Simulation summary

oxygen interstitial near the heterointerface of an amorphous La₂O₃ film on amorphous SiO₂ (inside the amorphous La₂O₃ film, 5.3 Å off interface 1, +2 state bonded to 3 lanthanum and 1 oxygen, -2 state bonded to 4 lanthanum) was studied in HSE06 (remark: one site in one model; a metastable level; this method missed its lab check; includes rebonding), where its vertical CTL (+1 → 0) referenced to the VBM of a-La₂O₃ equals 2.90 eV, its E_rel (q: +1 → 0, after the vertical transition) equals 2.19 eV and its ΔQ (+1/0) equals 20.4 amu^½ Å.